monoclinic Ga₂O₃, complex formed by the O vacancy and Zn substituting for Ga, charge +1, O position with CN 3 and d(O–Ga) = 1.84–1.94 Å, plus Ga position with CN 4 and d(Ga–O) = 1.84–1.87 Å by r2SCAN (remark: such values missed their lab check, which had only other elements) => initial-state EB(defective) − EB(pristine) for Ga 2p, averaged over 2 atoms 3.0 Å from the defect center 0.97 eV, Ga 2p initial-state CLS (binding-energy scale, perfect-crystal reference) of one atom at a distance of 4.2 Å from the defect centre 0.28 eV
zinc-blende GaAs (F4̄3m, no. 216), complex formed by O substituting for As and Mg substituting for Ga, in the q = 0 charge state by r2SCAN (remark: such values missed their lab check, which had only other elements; one k-point can split like atoms by about 0.3 eV) => initial-state EB(defective) − EB(pristine) for Ga 2p, averaged over 2 atoms 2.5 Å from the defect center 0.40 eV, Ga 2p initial-state CLS (binding-energy scale, perfect-crystal reference) of one atom at a distance of 3.6 Å from the defect centre 0.76 eV, initial-state EB(defective) − EB(pristine) for Ga 2p, averaged over 2 atoms 4.1 Å from the defect center -0.20 eV